Calculated properties

compound	symmetry	case	method	remark	result
2H-MoS2	P63/mmc	O on S's site next to W on Mo's site, 2H polytype, at the measured lattice, charge 0, Cs symmetry, atom: the defect's O, with 1 W and 2 Mo as neighbours	DFT-r2SCAN	-	ωE (stiffest axis, all other atoms clamped) 531 1/cm; ν̃_E (intermediate-stiffness axis, all other atoms fixed) 477 1/cm; Einstein wavenumber along the softest principal axis (all other atoms fixed) 462 1/cm
amorphous InGaZnO4 of low density (5.53 g/cm³)	-	Ga atom (bonded to 4 O; 3.06 Å from the defect) at interstitial H (charge -1; as H on metal; nearest metals Ga at 1.6 Å, Zn at 1.7 Å, Ga at 3.1 Å, Ga at 3.1 Å and Ga at 3.1 Å)	DFT-r2SCAN	such values missed their lab check; a learned potential made the glass; usually not the lowest form at this charge	gallium-71 quadrupolar coupling C_Q 15.9 MHz; EFG asymmetry parameter η 0.66
gas-phase protolysis Rh(acac)3 + HCl → Rh(acac)2Cl + Hacac	-	Hacac: acetylacetone (enol), acac: acetylacetonate	PW6B95-D3(BJ)//ωB97X-D3(BJ)	the same calculation in ωB97M-V missed its lab check on activation energies	H(TS) − H(separated reactants) at 298 K on the singlet (S = 0) surface 91.1 kJ mol⁻¹
InAs:Zn (F-43m, N_Zn = 2.8×10²⁰ cm⁻³, 1.56% of In sites)	-	periodically repeated neutral impurity, at the pure host's r2SCAN+rVV10 lattice constants, SOC not included	LAK on r²SCAN geometries	the same calculation in HSE06 missed its lab check	optical bandgap increase with EF lowered rigidly in the undoped host bands to give the same hole count 0.239 eV; plasma effective mass of holes (undoped host, rigid bands, same carrier density) 0.482 mₑ; unscreened plasma frequency ħω_p (rigid-band model of the undoped host, same hole density) 0.891 eV
single Cu adatom on Ta(110) with Mo in a quarter of its top layer	-	-	DFT-PBEsol	not checked against measurements; the added element's arrangement is assumed	hopping barrier along the easiest diffusion direction 0.448 eV
ruthenium (0001) bearing a complete H adlayer in the fcc positions	-	F atom (bonded to 3 Ru of the surface) of reacted XeF2 (split into Xe (with no bond to the surface), F (on Ru) and HF (with H from the slab, with no bond to the surface)), surface concentration Γ = 0.99 nm⁻²	PBEsol ΔSCF on r²SCAN+rVV10 geometries	its lab check passed, but had no case like this; other products may be lower	F 1s core-level binding energy relative to EF (calibrated against one experimental peak) 683.11 eV
gaseous GeCl2(OEt)	-	name: dichloro(ethoxo)germanium	binary-encounter-Bethe (BEB) theory on Hartree-Fock orbitals with an ωB97M-V threshold	not checked against measurements	10 eV total electron ionisation (EI) cross-section 0.0882 Å²; 12 eV total electron ionisation (EI) cross-section 0.279 Å²; 15 eV total electron ionisation (EI) cross-section 1.47 Å²; 20 eV total electron ionisation (EI) cross-section 4.87 Å²; 30 eV total electron ionisation (EI) cross-section 9.93 Å²; 50 eV total electron ionisation (EI) cross-section 14.3 Å²
stepped Cu(100) with a single Cu adatom and a close-packed step having Ni at every second edge position	-	-	RPBE	the added element's arrangement is assumed	E(step foot) − E(terrace) -0.404 eV
Ce-doped tetragonal ZrO2 (P42/nmc) with 6.25% of the cation sites substituted	-	on a (111) polar-phase template at -2% epitaxial strain, in its own energetically favored orientation, one Zr30Ce2O64 quasirandom configuration	DFT (LDA)	not checked against measurements	direction-averaged optical permittivity 5.76
rutile TiO2 with 2 Ga_Ti and 1 V_O per 16-f.u. cell	-	lowest-energy configuration in the search, zero-stress geometry, symmetry Cm, a ≤ b along the parent rutile axes	DFT (LDA)	not checked against measurements; functionals disagree on how polar it is; undoped rutile TiO2 comes out much too soft; includes local shifts around the defects	average polar shift of Ti in the a direction 0.014 Å; mean polar off-centring of titanium along the b axis 0.014 Å; polar displacement parallel to c averaged over titanium sites 0.025 Å
gas-phase reaction Se(NMe2) → Se + NMe2	-	-	r²SCAN-D4//PBE0-D3(BJ)	not checked against measurements	BDE_298 238.7 kJ mol⁻¹
F-covered amorphous SiO2 (4.1 F atoms/nm²)	-	top Si atom (originally bonded to 3 O and 1 F) carrying 1 OCH3 (the surface has 1 F fewer), cell area 1.45 nm²	r²SCAN+rVV10	one patch of a glass that a learned potential made	Bader charge of the Si atom 3.36 e; Q_Bader(ligands, total) -0.81 e; outward shift of the Si atom 0.02 Å; bond length from the Si atom to its nearest bonded surface atom 1.62 Å; no. of Si-surface bonds left 3